First-principles data

Formula & Space group & System & experimental value & Method & Result \\
\hline
Cs2Se & I4/mmm, no. 139 & - & Cs2Se (phase not stated): density = 4.39 g/cm³ (pycnometric) & rev-vdW-DF2 & density 3.88 g/cm³; energy relative to competing phases 95 meV per atom \\
ThAu2Si2 & I4/mmm, no. 139 & spin-paired calculation & - & GGA-PBE & density 11.68 g/cm³; energy of cohesion 4.86 eV/atom; N(EF) 0.33 per eV per atom \\
IrPbBi3Br2 & C2/m, no. 12 & - & - & GGA-PBE & density 7.72 g/cm³; energy relative to competing phases 52 meV per atom; energy of cohesion 3.31 eV/atom \\
Li2CoF4 & Imma, no. 74 & - & - & r²SCAN+U & density 3.41 g/cm³; energy relative to competing phases 20 meV per atom \\